{"compound": "Zr5Sn3Se", "space_group": "P63/mcm", "system": "(11-22) surface, ending in Sn over 2 Zr", "method": "r²SCAN", "outer atoms move out from slab middle (Sn) [Å]": -0.10}
{"compound": "Cs₂P₃ (001) surface", "space_group": "Fmmm", "system": "top layer a half-occupied layer of Cs, then P", "method": "r2SCAN+rVV10", "remark": "The ionisation energy lies outside the usual range, so it may be wrong", "outer atoms move out from slab middle (Cs) [Å]": -0.30}
{"compound": "Sc₃Se₂S (011) surface", "space_group": "Immm", "system": "top layer a half-occupied layer of Sc, then Se", "method": "r²SCAN", "outer atoms move out from slab middle (Sc) [Å]": -0.42}
{"compound": "MnHP₂O₇ (100) surface", "space_group": "P2₁/c", "system": "top layer Mn, then a half-occupied layer of O, a half-occupied layer of O and PO", "method": "r2SCAN+U", "outer atoms move out from slab middle (Mn) [Å]": -1.05}
{"compound": "SnS₂O₆F₂ (100) surface", "space_group": "P2₁/c", "system": "top layer O (out of SnO), then Sn (out of SnO) and O", "method": "r2SCAN+rVV10", "outer atoms move out from slab middle (O) [Å]": -0.26}
{"compound": "Bi₂O₂S (110) surface", "space_group": "Pnnm", "system": "top layer Bi, then O", "method": "r²SCAN", "outer atoms move out from slab middle (Bi) [Å]": -0.45}
{"compound": "FeTi₄S₈ (20-1) surface", "space_group": "C2/m", "system": "top layer a half-occupied layer of Fe, then 4 S", "method": "r²SCAN", "outer atoms move out from slab middle (Fe) [Å]": -0.59}
{"compound": "CuZnGaSe3", "space_group": "Cm", "system": "(010) surface, ending in CuZnGaSe3 over CuZnGaSe3", "method": "r²SCAN", "outer atoms move out from slab middle (Cu) [Å]": -0.55, "outer atoms move out from slab middle (Zn) [Å]": -0.52, "outer atoms move out from slab middle (Ga) [Å]": -0.53}